- MgPbO3 [R3c]: r2SCAN meta-GGA (remark: without LO-TO splitting) top optical phonon 585 cm⁻¹